Simulation summary

Within transition-state theory on RPBE with r²SCAN+rVV10's prefactor, a single adatom of Mo on Cu(111) with one quarter of its top-layer sites taken by Sb (remark: not checked against measurements; functionals disagree on its spin; the added element's arrangement is assumed) is found to have a rate per path of hopping in the easiest direction (25 °C) of 2.1e+08 s⁻¹, a rate per path of hopping in the easiest direction (100 °C) of 1.3e+09 s⁻¹, a rate per path of hopping in the easiest direction (250 °C) of 9.8e+09 s⁻¹ and a rate per path of hopping in the easiest direction (400 °C) of 3e+10 s⁻¹.